DFT results

When the reaction O-H* + ZrCl4 → O-ZrCl3* + HCl on non-crystalline SiO2 with 4.1 surface OH groups per square nanometer (surface cell area 1.45 nm², p = 10 Pa) is calculated with transition-state theory on r2SCAN+rVV10 (remark: this method missed its lab check on sticking probabilities; one patch of a glass that a learned potential made; the slab has a lower form), the kB T² d ln k/dT for the reaction from the adsorbed state at 250 °C is 0.49 eV, the log10 of the prefactor of the reaction from the adsorbed state in s⁻¹ at 250 °C is 12.5, the log10 of the rate constant from the adsorbed state in s⁻¹ at 250 °C is 7.9, the base-10 logarithm of the reverse rate coefficient in s⁻¹ at 250 °C is 10.0 and the log10 of the reactive sticking coefficient at 250 °C is 0.0.